Computed values

HSE06 fit to orders gives Y4NiMn3O12 (space group P-1) (transition: Curie) (remark: from a doubtful fit) a TC^MFA (HSE06 total-energy mapping) of 192 K, a θCW (HSE06, fit to magnetic configurations) of 181 K, a magnon bandwidth from HSE06 energy mapping of 70 meV and a spin-wave stiffness D from HSE06 energy mapping of 62 meV Å².